Q: What does B3LYP-D4/C-PCM give for the second transition state in the aqueous cleavage of the Si-O bond of Si-OH at a corner of the cube Si8O12, whose other corners bear H (a cluster model of SiO2) by H3PO4 (3 further explicit waters, etchant at 1 mol/L, associative path; at this point: 3 H transfers) (remark: a structure keeps a stray imaginary mode; the vibrations don't confirm a saddle)?
A: The Si–O distance to the leaving group is 1.735 Å and the absolute value of the imaginary frequency is 6 cm-1.

Task: estimate the B3LYP-D4/C-PCM result for the first transition state in the aqueous cleavage of the Si-O bond of Si(OH)3-OSi(NH2)3 (a cluster model of silicon oxynitride) by HF (3 further explicit waters, etchant at 1 mol/L, associative path; at this point: Si-F forms).
Answer: Si–O distance to the leaving group 1.657 Å, absolute value of the imaginary frequency 182 cm-1, Si-F distance (forming bond) 2.258 Å and bond angle between the attacking and departing groups 176 degrees

Task: estimate the B3LYP-D4/C-PCM result for the first-formed intermediate in the aqueous reaction of H3PO4 with the SiO2 model cluster Si(OH)3-OSiH3 that cleaves the silicon–oxygen bond (1 further explicit water, etchant at 1 mol/L, associative path; at this point: adduct).
Answer: Si–O distance to the leaving group 1.703 Å

Q: What does B3LYP-D4/C-PCM give for the third transition state in the aqueous cleavage of the Si-O bond of SiF3-OHf(OH)3 (a cluster model of a silicate of Hf) by OH⁻ (3 further explicit waters, etchant at 1 mol/L, associative path; at this point: Si-O forms and H transfer)?
A: The Si–O distance to the leaving group is 1.754 Å, the absolute value of the imaginary frequency is 85 cm-1, the Si-O distance (forming bond) is 3.066 Å and the bond angle between the attacking and departing groups is 82 degrees.

Q: What does B3LYP-D4/C-PCM give for the second intermediate in the aqueous cleavage of the Si-O bond of Si(OSiH3)(OH)2-OSiH3 (a cluster model of SiO2) by H3PO4 (6 further explicit waters, etchant at 1 mol/L, associative path; at this point: adduct)?
A: The Si–O distance to the leaving group is 1.939 Å.

Q: What does B3LYP-D4/C-PCM give for the third transition state in the aqueous cleavage of the Si-O bond of Si((CH2)3NH2)(OH)2-OSiH3 (a cluster model of a low-k film or a silane's monolayer) by acid hydrolysis with H3O⁺ (3 further explicit waters, etchant at 1 mol/L, associative path; at this point: Si-O breaks and H transfer)?
A: The Si–O distance to the leaving group is 1.892 Å and the absolute value of the imaginary frequency is 402 cm-1.

Task: estimate the B3LYP-D4/C-PCM result for the second intermediate in the aqueous cleavage of the Si-O bond of Si(OH)3-OC(O)CH3 (a cluster model of deposited SiO2) by water (helped by H3PO4) (3 further explicit waters, etchant at 1 mol/L, associative path; at this point: adduct).
Answer: Si–O distance to the leaving group 1.895 Å

Q: What does B3LYP-D4/C-PCM give for the 2nd TS of Si-O scission in SiO2 wet etching (etchant H3PO4, water solvent, cluster model Si(OSiH3)F2-OSiH3) (4 further explicit waters, etchant at 1 mol/L, associative path; at this point: H transfer)?
A: The Si–O distance to the leaving group is 1.816 Å and the absolute value of the imaginary frequency is 498 cm-1.